DFT results

* AgAlLaY (P4mm), lattice fixed to that of LaYAgZn: HSE06 hybrid DFT density of states N(E) averaged over approximately EF ± 0.2 eV 0.609 states/eV per atom, mean Fermi speed 3.556 10⁵ m/s
* AlFe2Zr2 (Immm), -3% [100] uniaxial strain: DFT-LDA density of states N(E) averaged over approximately EF ± 0.2 eV 0.784 states/eV per atom
* Sc3Pt2Mg (P4/mmm): MS1 density of states N(E) averaged over approximately EF ± 0.2 eV 0.551 states/eV per atom
* CGeSi (C2/m): r2SCAN meta-GGA density of states N(E) averaged over approximately EF ± 0.2 eV 0.051 states/eV per atom
* Al3CaSr2 (P4/mmm): BLYP density of states N(E) averaged over approximately EF ± 0.2 eV 0.612 states/eV per atom
* CrIr3 (Pm-3m), under biaxial strain of +0.75% in the (110) plane: r2SCAN meta-GGA density of states N(E) averaged over approximately EF ± 0.2 eV 0.673 states/eV per atom, mean Fermi speed 5.894 10⁵ m/s, DOS spin polarization near EF 40.97 %, maximum atom-resolved spin moment 2.452 Bohr magnetons, E_strain 3.420 meV atom⁻¹, mean in-plane stress σ∥ (positive = tensile) 5.198 GPa
* AgKPdSr (Amm2): DFT (PBEsol) density of states N(E) averaged over approximately EF ± 0.2 eV 0.322 states/eV per atom, mean Fermi speed 3.894 10⁵ m/s, Voigt–Reuss–Hill shear modulus 12.45 GPa, E_Hill 31.93 GPa, free-carrier plasma energy averaged over all directions 2.501 eV, (ρλ)_avg over directions 40.90 10⁻¹⁶ Ω m²
* Co4NiSc5 (P4/mmm): r2SCAN meta-GGA density of states N(E) averaged over approximately EF ± 0.2 eV 0.384 states/eV per atom, DOS spin polarization near EF 27.79 %, maximum atom-resolved spin moment 1.137 Bohr magnetons
* TaPtRhZn (I-4m2): DFT (PBEsol) density of states N(E) averaged over approximately EF ± 0.2 eV 0.340 states/eV per atom, mean Fermi speed 3.162 10⁵ m/s, Voigt–Reuss–Hill shear modulus 84.83 GPa, E_Hill 228.2 GPa, C11 293.2 GPa, C12 229.7 GPa
* F6PtRb (R-3), lattice fixed to that of KPtF6: optB88-vdW density of states N(E) averaged over approximately EF ± 0.2 eV 1.239 states/eV per atom
* AsP2SeY4 (P2/m): rVV10 density of states N(E) averaged over approximately EF ± 0.2 eV 0.229 states/eV per atom
* Ge2Si (Pnnm): HSE12s density of states N(E) averaged over approximately EF ± 0.2 eV 0.261 states/eV per atom
* ordered SnS1.5Te0.5 (Pm): r²SCAN+D3(BJ) density of states N(E) averaged over approximately EF ± 0.2 eV 0.113 states/eV per atom
* MoNb4Ta (Cmmm), -2% [100] uniaxial strain: r2SCAN meta-GGA density of states N(E) averaged over approximately EF ± 0.2 eV 1.151 states/eV per atom, E_strain 3.762 meV atom⁻¹, uniaxial stress σ (positive in tension) -3.268 GPa
* alpha-NbPd3: r²SCAN+SOC density of states N(E) averaged over approximately EF ± 0.2 eV 0.454 states/eV per atom, mean Fermi speed 4.723 10⁵ m/s
* MoTaW2 (Immm), under 8 GPa pressure: HISS density of states N(E) averaged over approximately EF ± 0.2 eV 0.299 states/eV per atom, mean Fermi speed 8.524 10⁵ m/s
* Cr7Mo (I4/mmm), under biaxial strain of +2% in the (001) plane, other dimensions fixed: SCAN+rVV10 density of states N(E) averaged over approximately EF ± 0.2 eV 0.623 states/eV per atom, E_strain 19.09 meV atom⁻¹, mean in-plane stress σ∥ (positive = tensile) 12.58 GPa
* CaCoGe2Ru (I-4m2): DFT (PBEsol) density of states N(E) averaged over approximately EF ± 0.2 eV 0.586 states/eV per atom, Voigt–Reuss–Hill shear modulus 56.87 GPa, E_Hill 146.0 GPa, C11 184.1 GPa, C12 79.98 GPa, C13 80.13 GPa
* Au4CaSb2 (R-3m): r²SCAN+rVV10 density of states N(E) averaged over approximately EF ± 0.2 eV 0.184 states/eV per atom
* Au2NiZn (Pmmm): r²SCAN+rVV10 density of states N(E) averaged over approximately EF ± 0.2 eV 0.471 states/eV per atom, mean Fermi speed 6.309 10⁵ m/s
* Au5Ta (C2/m), under biaxial strain of +1.5% in the (001) plane: LDA (VWN) density of states N(E) averaged over approximately EF ± 0.2 eV 0.478 states/eV per atom
* SiSrY (I4/mmm), lattice fixed to that of SrYGa: DFT (PBEsol) density of states N(E) averaged over approximately EF ± 0.2 eV 0.871 states/eV per atom, free-carrier plasma energy averaged over all directions 2.048 eV, basal-plane Drude plasma energy ħω_p 2.117 eV, intraband plasma energy for polarisation parallel to the c axis 1.902 eV, (ρλ)_avg over directions 28.79 10⁻¹⁶ Ω m², basal-plane ρλ 27.97 10⁻¹⁶ Ω m²
* GaPSc2 (Cmcm): r²SCAN+D3(BJ) density of states N(E) averaged over approximately EF ± 0.2 eV 0.494 states/eV per atom
* Ni2PdW (I-4m2): DFT (PBEsol) density of states N(E) averaged over approximately EF ± 0.2 eV 0.641 states/eV per atom, mean Fermi speed 3.370 10⁵ m/s, Voigt–Reuss–Hill shear modulus 103.4 GPa, E_Hill 275.0 GPa, C11 342.8 GPa, C12 258.9 GPa